Computed values

CN4Si2 (space group Aea2), (100) face, 13.8 Å thick film
functional: GGA-PBEsol
mean NN distance: 1.486 Å
vertical distance between the film's topmost and bottommost nuclei: 12.25 Å
minimum interatomic distance: 1.199 Å

Fe2Pt3Ni (space group P2/m), (001) surface, 13.2 Å film
functional: GGA-PBE
mean NN distance: 2.641 Å
vertical distance between the film's topmost and bottommost nuclei: 10.93 Å
minimum interatomic distance: 2.621 Å

IPdPtSb (space group P3m1), (11-20) face, 6.3 Å thick film
functional: GGA-PBE
mean NN distance: 2.694 Å
vertical distance between the film's topmost and bottommost nuclei: 4.605 Å
minimum interatomic distance: 2.615 Å

beta-GaSe (space group P63/mmc), sheet, 3 layers
functional: PBE+D3(BJ)
mean NN distance: 2.460 Å
vertical height h between the lowest and highest atoms: 20.75 Å
average interlayer distance d: 7.971 Å

Fe2SSe, 2D slab
functional: DFT-LDA
mean NN distance: 2.161 Å
vertical height h between the lowest and highest atoms: 2.768 Å
lattice parameter along the a axis: 5.028 Å
b: 5.031 Å
mean separation ⟨d⟩ between sulfur and its 4 closest neighbors: 2.126 Å
mean separation ⟨d⟩ between selenium and its 4 closest neighbors: 2.265 Å

molybdenum monocarbide (MoC) (space group F-43m), (110) face, 14.8 Å thick film
functional: GGA-PBEsol
mean NN distance: 1.987 Å
vertical distance between the film's topmost and bottommost nuclei: 13.50 Å
minimum interatomic distance: 1.916 Å

BGaP2 (space group P3m1), (11-20) face, 5.2 Å thick film
functional: GGA-PBEsol
mean NN distance: 2.026 Å
vertical distance between the film's topmost and bottommost nuclei: 4.052 Å
minimum interatomic distance: 1.895 Å

MnP-type palladium monosilicide (space group Pnma), (010) face, 6.9 Å thick film
functional: GGA-PBEsol
mean NN distance: 2.372 Å
vertical distance between the film's topmost and bottommost nuclei: 4.932 Å
minimum interatomic distance: 2.346 Å

Fe2Ni (space group I4/mmm), (110) face, 5.2 Å thick film
functional: GGA-PBEsol
mean NN distance: 2.424 Å
vertical distance between the film's topmost and bottommost nuclei: 3.420 Å
minimum interatomic distance: 2.413 Å

Nb5Te4 (space group I4/m), (001) surface, 5.5 Å film
functional: GGA-PBEsol
mean NN distance: 2.710 Å
vertical distance between the film's topmost and bottommost nuclei: 4.067 Å
minimum interatomic distance: 2.500 Å

HfSi2Ti (space group Pmc21), (010) face, 10.2 Å thick film
functional: GGA-PBEsol
mean NN distance: 2.496 Å
vertical distance between the film's topmost and bottommost nuclei: 9.257 Å
minimum interatomic distance: 2.372 Å

GeSb2Sn (space group I-42d), (110) face, 5.7 Å thick film
functional: GGA-PBEsol
mean NN distance: 2.731 Å
vertical distance between the film's topmost and bottommost nuclei: 3.726 Å
minimum interatomic distance: 2.691 Å

cobalt (Co) (space group Fm-3m), (001) face, 5.2 Å thick film
functional: GGA-PBEsol
mean NN distance: 2.423 Å
vertical distance between the film's topmost and bottommost nuclei: 3.382 Å
minimum interatomic distance: 2.423 Å

IrAl, (110) film, about 11 Å thick, with W for the outermost Al
functional: GGA-PBEsol
mean NN distance: 2.577 Å
vertical height h between the lowest and highest atoms: 8.821 Å
nearest-neighbour separation between a substitutional atom and the host film: 2.597 Å

Ag2Al5Ni (space group Pmm2), (110) face, 9.3 Å thick film
functional: GGA-PBEsol
mean NN distance: 2.571 Å
vertical distance between the film's topmost and bottommost nuclei: 7.230 Å
minimum interatomic distance: 2.398 Å

FeAl (space group Pm-3m), (110) surface, 8.1 Å film
functional: GGA-PBE
mean NN distance: 2.511 Å
vertical distance between the film's topmost and bottommost nuclei: 6.610 Å
minimum interatomic distance: 2.501 Å

MgO2Zn (space group C2/m), (100) face, 19.3 Å thick film
functional: GGA-PBE
mean NN distance: 2.127 Å
vertical distance between the film's topmost and bottommost nuclei: 17.25 Å
minimum interatomic distance: 2.082 Å

SSeSi (space group P3m1), 2D slab, 2 monolayers
functional: PBE+D3(BJ)
mean NN distance: 2.373 Å
vertical height h between the lowest and highest atoms: 8.651 Å
average interlayer distance d: 5.890 Å

BaGa2Zn2 (space group P4/nmm), (100) face, 6.8 Å thick film
functional: GGA-PBE
mean NN distance: 2.783 Å
vertical distance between the film's topmost and bottommost nuclei: 4.781 Å
minimum interatomic distance: 2.522 Å

PtY2Zn (space group P4/mmm), (110) face, 7.5 Å thick film
functional: GGA-PBE
mean NN distance: 2.970 Å
vertical distance between the film's topmost and bottommost nuclei: 4.991 Å
minimum interatomic distance: 2.855 Å

In2Ga3As5 (space group Cm), (010) surface, 6.2 Å film
functional: r²SCAN
mean NN distance: 2.483 Å
vertical distance between the film's topmost and bottommost nuclei: 4.777 Å
minimum interatomic distance: 2.421 Å

cesium lead bromide (CsPbBr3) (space group I4/mcm), (100) face, 12.2 Å thick film
functional: GGA-PBEsol
mean NN distance: 3.039 Å
vertical distance between the film's topmost and bottommost nuclei: 10.75 Å
minimum interatomic distance: 2.792 Å

Al2As5Ga3 (space group R3m), (11-20) face, 4.1 Å thick film
functional: GGA-PBE
mean NN distance: 2.423 Å
vertical distance between the film's topmost and bottommost nuclei: 2.530 Å
minimum interatomic distance: 2.414 Å

Cu3Fe (space group P4/mmm), (110) face, 3.6 Å thick film
functional: GGA-PBE
mean NN distance: 2.482 Å
vertical distance between the film's topmost and bottommost nuclei: 1.762 Å
minimum interatomic distance: 2.396 Å

CaSb2Zn2, slab model of the (10-11) surface, ~14 Å thick, outermost Zn replaced by Mg
functional: GGA-PBE
mean NN distance: 2.805 Å
vertical height h between the lowest and highest atoms: 11.82 Å
nearest-neighbour separation between a substitutional atom and the host film: 2.708 Å

Ca2SnGe, (010) film, about 9 Å thick (on the ordered crystal's own axes), with Ba for the outermost Ca
functional: GGA-PBEsol
mean NN distance: 2.887 Å
vertical height h between the lowest and highest atoms: 8.141 Å
nearest-neighbour separation between a substitutional atom and the host film: 3.086 Å

α-germanium monosulfide, 2D slab, 2 monolayers
functional: rev-vdW-DF2
mean NN distance: 2.437 Å
vertical height h between the lowest and highest atoms: 7.877 Å
average interlayer distance d: 5.256 Å

Mg2S3Sn (space group Immm), (010) face, 11.0 Å thick film
functional: GGA-PBEsol
mean NN distance: 2.577 Å
vertical distance between the film's topmost and bottommost nuclei: 8.640 Å
minimum interatomic distance: 2.531 Å

C3HfTa2 (space group I4/mmm), (001) face, 6.7 Å thick film
functional: r²SCAN
mean NN distance: 2.188 Å
vertical distance between the film's topmost and bottommost nuclei: 4.654 Å
minimum interatomic distance: 2.109 Å

indium bismuthide (InBi) (space group P4/nmm), (001) face, 19.5 Å thick film
functional: GGA-PBEsol
mean NN distance: 3.072 Å
vertical distance between the film's topmost and bottommost nuclei: 18.30 Å
minimum interatomic distance: 3.025 Å

Co2FeNi3 (space group C2/m), (100) face, 8.0 Å thick film
functional: GGA-PBEsol
mean NN distance: 2.411 Å
vertical distance between the film's topmost and bottommost nuclei: 6.078 Å
minimum interatomic distance: 2.400 Å

ZrBrCl (space group P4/nmm), (100) surface, 7.0 Å film
functional: GGA-PBE
mean NN distance: 2.606 Å
vertical distance between the film's topmost and bottommost nuclei: 4.766 Å
minimum interatomic distance: 2.392 Å